{"compound": "Fe2Ga2Ge3", "space_group": "Pnma", "method": "r2SCAN meta-GGA", "formation energy [eV per atom]": 0.0}
{"compound": "Si3S7", "space_group": "P-3m1", "method": "r2SCAN+rVV10", "formation energy [eV per atom]": -0.6}
{"compound": "Zn3Ge2Sb4", "space_group": "P-43m", "method": "r2SCAN+D4", "formation energy [eV per atom]": 0.1}
{"compound": "ZrFe2Co2Si2", "space_group": "Pnnm", "method": "r2SCAN meta-GGA", "formation energy [eV per atom]": -0.5}
{"compound": "Al2IrO6", "space_group": "C2", "method": "r2SCAN meta-GGA", "formation energy [eV per atom]": -2.1}
{"compound": "SrLa2CoO6", "space_group": "Pna21", "method": "r2SCAN+U", "formation energy [eV per atom]": -2.8}
{"compound": "rock salt cesium iodide", "expt.": "CsI (CsCl type, Pm-3m): formation enthalpy -83.7 kcal/mol (298 K)", "method": "r2SCAN+rVV10", "formation energy [eV per atom]": -1.8}
{"compound": "LaPdBi2", "space_group": "P4/nmm", "method": "r2SCAN+rVV10", "formation energy [eV per atom]": -0.8}
{"compound": "Y2CoNi9", "space_group": "Pmma", "method": "r2SCAN meta-GGA", "formation energy [eV per atom]": -0.3}
{"compound": "Mg3Be4As4Se", "space_group": "R-3m", "method": "r2SCAN+rVV10", "formation energy [eV per atom]": -0.6}
{"compound": "SrNi2O4", "space_group": "P21/m", "method": "r2SCAN+U", "formation energy [eV per atom]": -1.6}
{"compound": "CoRhBi3", "space_group": "Cmmm", "method": "DFT-LDA", "formation energy [eV per atom]": 0.0}